With PBEsol on HSE06 geometries, we obtain for N_O in β-Ga2O3 (charge 0, spin 1/2, on the O site with 3 Ga at a mean 1.87 Å, about Cs symmetry, nucleus: Ga with 5 O at 1.95 to 2.11 Å and 1 N at 1.96 Å, 1.96 Å from the atom with the most spin) a CQ(⁶⁹Ga) of -23.3 MHz and a site spin magnetisation (Voronoi-cell integration) of -0.003 electrons.
Calculations on O_i in hexagonal GaN (charge -1, spin 1/2, about Cs symmetry, nucleus: Ga with 4 N at 1.83 to 1.97 Å, 1.83 Å from the atom with the most spin) with r²SCAN on HSE06 geometries (remark: this charge is never the stable one; the sign means little, as η is near 1) yield a CQ(⁶⁹Ga) of -23.0 MHz.
With hybrid DFT (HSE06), we obtain for Tc on Ga's site in InGaZnO4 (P2/m) (Ga and Zn ordered in rows, charge +3, spin 1/2, about Cs symmetry, nucleus: Ga with 5 O at 1.84 to 2.09 Å, 3.44 Å from the atom with the most spin, mean of 2 alike) a CQ(⁶⁹Ga) of 44.2 MHz, a ηQ of 0.41 and a site spin magnetisation (Voronoi-cell integration) of 0.001 electrons.